DFT results

amorphous SiO2 with 4.1×10¹⁴ OH/cm², reaction O-H* + MoF6 → O-MoF5* + HF at a full inhibitor layer of ethanol (bound by EtOH + OH* → C2H5O* + H2O; 3.4 per nm²), less one molecule per cell,, A = 1.45 nm², P = 10 Pa / transition-state theory on HSE06-D3(BJ)//r2SCAN+rVV10 (remark: not checked against measurements; one patch of a glass that a learned potential made; the slab has a lower form; with estimated vibrations) / log10 of net reaction events per site per second at 250 °C, disregarding competing reactions: -4.2 / log10 of net reaction events per site per second at 400 °C, disregarding competing reactions: -3.5 / log10 of net reaction events per site per second at 550 °C, disregarding competing reactions: -3.0